First-principles data

CrNb3Se10 (space group Cm)
functional: r2SCAN+rVV10
remark: the magnetic order is undecided
net magnetization: 0.18 Bohr magnetons per atom

ScMn2Pt9 (space group P4/mmm)
functional: r2SCAN
formation enthalpy: -0.71 eV atom⁻¹

AlCdCuTe3 (space group Cm, No. 8)
functional: a search for surface states (r2SCAN)
surface band gap (semilocal DFT): 0.94 eV

Zr2B (space group R-3m, No. 166)
functional: r2SCAN
surface energy γ of the lowest-energy face in its most stable termination at the boron-rich limit: 1.80 J m-2

CaTi(BO3)2 (space group R-3), (2-1-16) surface
functional: r2SCAN
surface energy per unit area: 0.92 J m-2

Zn7AgY16S32 (space group P-43m, No. 215)
functional: r2SCANh
formation enthalpy: -1.94 eV atom⁻¹

Al7W12TcO48 (space group P1)
functional: HSE06
calculated smallest direct band-gap energy Eg,dir: 1.86 eV

SnZr3O8 (space group P2, No. 3)
functional: DD-RSH-CAM with spin-orbit coupling
calculated bandgap difference (lowest direct − fundamental, DD-RSH-CAM): 0.13 eV

Sc4NiAg3 (space group P4/mmm)
functional: r2SCAN
crystal density: 6.21 g/cm³
energy relative to the most stable decomposition products: 11 meV/atom
E_coh per atom: 3.98 eV atom⁻¹
density of states at the Fermi level: 0.72 per eV per atom

Heusler Ni2MnSn (space group Fm-3m), (110) surface
functional: r2SCAN
H adsorption energy (r2SCAN): -0.669 eV
*CO adsorption energy ΔE from r2SCAN: -1.64 eV
ΔE(H*) − ΔE(CO*) computed with r2SCAN: 0.97 eV

Ca2ZnBi2 (space group Cmc21)
functional: r2SCAN+rVV10
remark: another defect is cheaper
minimum swap energy ΔE_swap over pairs of unlike atoms: 1.77 eV

GaPt11Ge24 (space group P2/m, No. 10)
functional: r2SCAN
rigidity modulus: 51 GPa
Young's modulus (Y): 132 GPa

(110)-oriented Al2CuV surface (space group P4/mmm, No. 123)
functional: r2SCAN+rVV10
E_vac − EF: 3.93 eV

SrMg2Pd (space group Cmcm), (041) surface
functional: r2SCAN
surface energy per unit area: 0.70 J m-2

K2MgMo2O8·2H2O (space group P-1)
functional: r2SCAN+rVV10
rigidity modulus: 20 GPa
Young's modulus (Y): 52 GPa

ThGe2 (space group Cmmm, No. 65)
functional: r2SCAN
formation enthalpy: -0.67 eV atom⁻¹